Within r²SCANh, rhombohedral AlAsSeZn (space group R3m) is found to have a calculated least direct gap of 2.55 eV, a calculated band gap with spin-orbit coupling of 2.45 eV, a density of 4.50 g/cm³ and an energy above competing phases of 3 meV/atom.
monoclinic NbO8V3 (space group P2/m) was studied in HSE, where its calculated least direct gap equals 1.93 eV, its density equals 4.96 g/cm³ and its energy above competing phases equals 28 meV/atom.
SbAsSe3 (space group Pnma) was studied in r²SCAN+rVV10, where its calculated least direct gap equals 0.62 eV.
Within HSE, trigonal Ca2K2O7Si2 (space group P-31m) is found to have a calculated least direct gap of 6.81 eV.
monoclinic O8Pb2TeU (space group P2_1/c) was studied in HSE, where its calculated least direct gap equals 3.43 eV.
orthorhombic GaNO2Zn2 (space group Cmc2_1) was studied in HSE, where its calculated least direct gap equals 2.62 eV and its calculated band gap with spin-orbit coupling equals 2.62 eV.
Within HSE, Dy2CdTe4 (space group Fd-3m) (remark: 4f levels left out) is found to have a calculated least direct gap of 0.62 eV.
rhombohedral As2K4Zn (space group R-3m) was studied in HSE, where its calculated least direct gap equals 1.49 eV.